O vacancy with added F near the interface of Al2O3 on As-terminated In0.5Ga0.5As(001), 1.0 Å into the amorphous Al2O3 from interface 1, the upper As-terminated (001) face of In0.5Ga0.5As against Al2O3 by HSE06 hybrid DFT (remark: one site in one model; includes a wider rearrangement of the stack; not checked against measurements) -> binding energy (positive if bound) relative to interstitial F 4.9 Å into the amorphous Al2O3 (Fermi level at the VBM of In0.5Ga0.5As) 0.94 eV, binding energy (positive if bound) relative to interstitial F 4.9 Å into the amorphous Al2O3 (Fermi level at mid-gap of In0.5Ga0.5As) 0.42 eV, binding energy (positive if bound) relative to interstitial F 4.9 Å into the amorphous Al2O3 (Fermi level at the CBM of In0.5Ga0.5As) -0.10 eV